DFT results

near-interfacial O_i defect in an a-HfO<sub>2</sub>/a-InGa<sub>3</sub>Zn<sub>2</sub>O<sub>8</sub> stack, 0.1 Å into the amorphous HfO2 from interface 2, bonded to 1 In + 2 O at charge +2, bonded to 2 Ga + 1 In + 1 Zn at charge -2
functional: TASK
remark: one site in one model; shallow levels aren't counted; the defect moves or rebonds away from this site
thermodynamically stable charge state with E<sub>F</sub> at the valence band maximum of amorphous InGa<sub>3</sub>Zn<sub>2</sub>O<sub>8</sub>: 0.00 e
stable charge state at the CBM of amorphous InGa<sub>3</sub>Zn<sub>2</sub>O<sub>8</sub>: -2 e